monoclinic zirconia [P2₁/c], beryllium substituting for zirconium (BeZr), charge -1, spin 1/2, about C1 symmetry, nucleus: Zr with 7 O at 2.04 to 2.27 Å, 2.27 Å from the atom with the most spin / r2SCAN on HSE06 geometries (remark: this charge is never the stable one) / quadrupole coupling eQVzz/h of ⁹¹Zr -24.7 MHz / net spin on the atom (in its Voronoi cell) -0.006 electrons
ordered Hf₀.₅Zr₀.₅O₂ [Pc], yttrium substituting for hafnium paired with the oxygen vacancy (YHf–VO), polar orthorhombic phase, Hf and Zr in alternate (001) planes, charge 0, spin 1/2, on the O site with 2 Hf and 1 Zr at a mean 2.11 Å, about C1 symmetry, nucleus: Zr with 7 O at 2.04 to 2.28 Å, 3.54 Å from the atom with the most spin / HSE / quadrupole coupling eQVzz/h of ⁹¹Zr 22.5 MHz / field-gradient asymmetry η 0.29 / net spin on the atom (in its Voronoi cell) 0.006 electrons / net s spin on the atom (in its PAW sphere) 0.002 electrons / net d spin on the atom (in its PAW sphere) 0.004 electrons
zirconium silicate (ZrSiO₄) [I4₁/amd], nitrogen substituting for oxygen (NO), charge +2, spin 1/2, about C1 symmetry, nucleus: Zr with 7 O at 2.02 to 2.45 Å and 1 N at 2.21 Å, 2.21 Å from the atom with the most spin / PBEsol on HSE06 geometries (remark: a lower, rearranged state exists) / quadrupole coupling eQVzz/h of ⁹¹Zr -28.7 MHz / net spin on the atom (in its Voronoi cell) -0.007 electrons